First-principles data

With r2SCAN+rVV10 with HSE06 band edges, we obtain for cubic NaCl (110) on top of cubic Li₂AgSb (110), coincidence cell 2 a valence band discontinuity ΔEv (positive if higher in NaCl) of -4.90 eV and a conduction band discontinuity ΔEc (positive if higher in NaCl) of 1.12 eV.